Simulation summary

formula  space group  case  method  remark  substitution energy [eV]
Ta3B2  P4/mbm  V substituting for Ta (12-fold site), 1 in 18  r2SCAN  -  -0.23
Ni3InSnSe2  R-3m  tellurium at the selenium position, 1 in every 8 substituted  r2SCAN  -  0.87
La2Cu4ZnSi3  C222  lead at the silicon position (4-fold site), 1 in every 9 substituted  HSE06  -  0.44
Ti2Al  I4/mmm  Cd substituting for Al, 1 in 9  HSE06  -  1.00
Ga4Al2P3As3  P-4m2  silicon at the gallium position (site 1 of 2), 1 in every 16 substituted  TM  doubtful: it includes the strain energy of another functional's geometry  1.33
Y6Co2Zn  Immm  hafnium at the yttrium position (13-fold site), 1 in every 24 substituted  SG4  doubtful: it includes the strain energy of another functional's geometry  0.25
Y8C3NSe4  R-3m  phosphorus at the selenium position (site 1 of 2), 1 in every 8 substituted  r2SCAN+D3(BJ)-ATM  doubtful: it includes the strain energy of another functional's geometry  1.15
PdSe  P42/m  Hf substituting for Pd (site 1 of 3), 1 in 16  GAM  -  -1.51